crystal	system	method	remark	result
tetragonal P42/nmc ZrO₂ with Gd substituting 12.5% of the cation sites and charge-compensating vacancies on 3.12% of the O sites	stress-free, one quasi-random Zr28Gd4O62 cell	r2SCAN+rVV10	the cell is held, and may deform if free	mean Born effective charge of Gd 4.06 e; mean Born effective charge of Zr 5.39 e; mean Born effective charge of O -2.70 e
polar orthorhombic (Pca21) HfO2 with Gd on 6.25% of the cation sites and compensating vacancies on 1.56% of the O sites	(001) film at +3% biaxial strain, one quasi-random Hf30Gd2O63 cell	r2SCAN+rVV10	-	mean Born effective charge of Gd 3.98 e; mean Born effective charge of Hf 5.17 e; mean Born effective charge of O -2.59 e
Gd,Ge-codoped t-HfO₂ (P42/nmc) with 12.5% Gd and 6.25% Ge on the cation sublattice and 3.12% of O sites vacant for charge compensation	stress-free, one quasi-random Hf26Gd4Ge2O62 cell	r2SCAN+rVV10	the tetragonal cell is distorted, and is tetragonal only on average	mean Born effective charge of Gd 4.01 e; mean Born effective charge of Hf 5.20 e; mean Born effective charge of Ge 3.85 e; mean Born effective charge of O -2.56 e